DFT results

HSE06 on r2SCAN geometries gives an O atom (bonded to 3 Ga; 2.88 Å from the defect) at an O vacancy holding one H (charge +1; as H on metal; the missing O was bonded to 2 Ga and 1 Zn; nearest metals Ga at 1.8 Å, Zn at 2.2 Å, Ga at 2.8 Å, Ga at 3.1 Å and Ga at 3.3 Å) in a-Ga-Zn-O (cation ratio Ga:Zn = 2:1) (remark: such values missed their lab check; a learned potential made the glass) a ¹⁷O quadrupolar coupling constant C_Q of 6.33 MHz.
r2SCAN with semicore states predicts that an O atom (bonded to 4 In at 2.08 to 2.23 Å) in a-In–Ga–Zn–O with cation ratio In:Ga:Zn = 3:1:2 (defect-free, melt-quenched sample 2) (remark: such values missed their lab check; a learned potential made the glass) has a ¹⁷O quadrupolar coupling constant C_Q of 1.12 MHz.
DFT-r2SCAN predicts that an O atom (bonded to 1 In, 1 Ga and 2 Zn at 1.84 to 2.33 Å) in amorphous In-Ga-Zn oxide (In:Ga:Zn = 2:1:1) (defect-free, quenched sample 2) (remark: such values missed their lab check; a learned potential made the glass; the sign means little, as η is near 1) has a ¹⁷O quadrupolar coupling constant C_Q of 2.57 MHz and an asymmetry parameter η of the electric field gradient tensor of 0.94.
r2SCAN with semicore states predicts that an O atom (bonded to 1 In and 3 Zn at 1.92 to 2.38 Å) in amorphous InGaZnO4 with a low mass density of 5.24 g cm⁻³ (defect-free, melt-quenched sample 3) (remark: such values missed their lab check; a learned potential made the glass; the sign means little, as η is near 1) has a ¹⁷O quadrupolar coupling constant C_Q of 4.00 MHz.
DFT-r2SCAN gives an O atom (bonded to 1 In and 2 Zn at 1.95 to 2.06 Å) in a-In–Ga–Zn–O with cation ratio In:Ga:Zn = 1:3:6 (defect-free, melt-quenched sample 3) (remark: such values missed their lab check; a learned potential made the glass) a ¹⁷O quadrupolar coupling constant C_Q of 3.38 MHz and an asymmetry parameter η of the electric field gradient tensor of 0.74.
DFT-r2SCAN predicts that an O atom (bonded to 3 In and 1 Zn; 3.15 Å from the defect) at interstitial H (charge -1; as H on metal; nearest metals In at 1.8 Å, In at 2.0 Å, Ga at 2.1 Å, In at 2.6 Å and In at 3.5 Å) in a-In–Ga–Zn–O with cation ratio In:Ga:Zn = 4:2:3 (remark: such values missed their lab check; a learned potential made the glass; usually not the lowest form at this charge) has a ¹⁷O quadrupolar coupling constant C_Q of 2.21 MHz and an asymmetry parameter η of the electric field gradient tensor of 0.89.
HSE06 on r2SCAN geometries gives an O atom (bonded to 4 In; to 3 In without the defect; 2.77 Å from the defect) at interstitial H (charge -1; as H on metal; nearest metals In at 1.9 Å, Ga at 2.4 Å, In at 2.6 Å, Ga at 2.9 Å and In at 3.0 Å) in a-In-Ga-O (cation ratio In:Ga = 2:1) (remark: such values missed their lab check; a learned potential made the glass; usually not the lowest form at this charge; the sign means little, as η is near 1) a ¹⁷O quadrupolar coupling constant C_Q of -2.99 MHz.
DFT-r2SCAN gives an O atom (neighbours In at 2.11 Å (which has 5 O), In at 2.24 Å (6 O), In at 2.25 Å (5 O), In at 2.26 Å (5 O); 3.46 Å from the defect) at interstitial H (charge -1; as H on metal; nearest metals In at 1.9 Å, In at 2.0 Å, In at 2.2 Å, Zn at 2.9 Å and In at 3.5 Å) in a-In–Ga–Zn–O with cation ratio In:Ga:Zn = 5:1:6 (remark: such values missed their lab check; a learned potential made the glass; usually not the lowest form at this charge; includes a lasting rearrangement of the glass) a ¹⁷O quadrupolar coupling constant C_Q of -2.16 MHz and an asymmetry parameter η of the electric field gradient tensor of 0.83.
HSE06 on r2SCAN geometries predicts that an O atom (bonded to 1 In and 2 Ga at 1.83 to 2.13 Å) in a-In–Ga–Zn–O with cation ratio In:Ga:Zn = 1:2:1 (defect-free, melt-quenched sample 3) (remark: such values missed their lab check; a learned potential made the glass) has a ¹⁷O quadrupolar coupling constant C_Q of 3.62 MHz.
LAK on r2SCAN geometries predicts that an O atom (bonded to 1 In, 1 Ga and 1 Zn; 2.53 Å from the defect) at an O vacancy holding one H (charge -1; as H on metal; the missing O was bonded to 2 In and 1 Zn; nearest metals In at 2.0 Å, Zn at 2.3 Å, In at 2.5 Å, Ga at 2.8 Å and Ga at 3.4 Å) in amorphous In-Ga-Zn oxide (In:Ga:Zn = 3:2:1) (remark: such values missed their lab check; a learned potential made the glass; it may ionize in a larger cell; metals trap two of the electrons, and in HSE06 such forms are almost never as stable as charge +1) has a ¹⁷O quadrupolar coupling constant C_Q of 5.09 MHz.
r2SCAN with semicore states gives an O atom (bonded to 1 In and 2 Ga at 1.85 to 2.12 Å) in amorphous In-Ga oxide (In:Ga = 1:5) (defect-free, quenched sample 1) (remark: such values missed their lab check; a learned potential made the glass) a ¹⁷O quadrupolar coupling constant C_Q of 6.27 MHz.
LAK on r2SCAN geometries gives an O atom (bonded to 3 In and 1 Ga; 3.23 Å from the defect) at interstitial H (charge -1; as a hydroxyl; nearest metals In at 2.6 Å, In at 2.6 Å, In at 2.7 Å, Ga at 2.8 Å and Ga at 2.9 Å) in a-In-Ga-O (cation ratio In:Ga = 3:1) (remark: such values missed their lab check; a learned potential made the glass; it may ionize in a larger cell; metals trap two of the electrons, and in HSE06 such forms are almost never as stable as charge +1) a ¹⁷O quadrupolar coupling constant C_Q of 3.55 MHz.